- TiPt7 (space group I4/mmm), (100) surface, 5.8 Å film: HSE06 electron work function 5.35 eV
- In4HgSe3 (space group Pmn21): LDA density of electronic states g(E) within roughly 0.4 eV on either side of the Fermi level 0.096 states/eV per atom
- triclinic Au6Ag15Zn10Ni2 (space group P1), far pair: PET-OMAD-S (machine-learned potential) pair binding energy (negative = bound) -0.025 eV
- hexagonal ZrCuSn (space group P-6m2), Pb-for-Sn substitution (Pb_Sn), 1 in 12: PET-OMAD-S (machine-learned potential) ΔE_sub 0.89 eV
- Bi3InTe6 (space group Cm), Sb substituting for Bi (site 3 of 3), 1 in 9: LDA (remark: doubtful: it includes the strain energy of another functional's geometry) ΔE_sub 0.25 eV
- rhombohedral CdZn6S7 (space group R3m), Se-for-S substitution (Se_S) (site 4 of 7), 1 in 21: HSE06 calculated width of the largest electronic gap close to E_F 2.766 eV, calculated energy separation between the highest filled and lowest empty states 2.766 eV
- monoclinic La2PtSi2 (space group C2/m): SevenNet-0 (machine-learned potential) G_Hill 20.87 GPa, E_VRH 57.39 GPa, Voigt-Reuss-Hill Poisson ratio ν_VRH 0.375, longitudinal sound velocity v_l (polycrystalline) 3.755 km s⁻¹, speed of sound (shear waves, polycrystal) 1.681 km s⁻¹, elastic Debye temperature θ_D 196.3 K
- SrRuGa, film, in (101) orientation,, about 8 Å thick (on the ordered crystal's own axes), with Ge for the outermost Ga: r2SCAN density of electronic states g(E) within roughly 0.2 eV on either side of the Fermi level 0.838 states/eV per atom
- orthorhombic BaMg2AgSi (space group Fmm2): HSE06 calculated E_g 0.00 eV
- tetragonal Pt8Cu (space group I4/mmm), Ni-for-Pt substitution (Ni_Pt) (next to 2 Cu and 10 Pt), 6.25% Ni: PBEsol+DMFT largest long-lived d-shell local moment in the paramagnetic state 0.519 μ_B, largest equal-time local magnetic moment of any d shell 1.074 μ_B
- tetragonal Sr2AuSb (space group P4/mmm), neutral Sr vacancy (V_Sr), 32-atom cell: r2SCAN density of electronic states g(E) within roughly 0.4 eV on either side of the Fermi level 0.318 states/eV per atom
- (001)-oriented monoclinic Sc2InGa2N5 surface (space group C2/m), 9.9 Å film: HSE06 calculated E_g 1.57 eV
- Ba3Ga2, film, in (110) orientation,, about 12 Å thick, with Eu for the outermost Ba: HSE06 electron work function 2.38 eV
- tetragonal RhPtGa4 (space group P4/mmm), neutral Pt antisite on the Rh site (Pt_Rh), 48-atom cell, from the pure elements: r2SCAN formation energy E_f -0.46 eV
- trigonal HfPd3Te7Se (space group P3m1), Ni-for-Pd substitution (Ni_Pd) (site 3 of 3), 1 in 9: r2SCAN (remark: doubtful: it includes the strain energy of another functional's geometry) ΔE_sub 0.28 eV
- triclinic Sc12Al4PO23 (space group P1): r2SCAN maximum site-projected spin moment 0.454 μ_B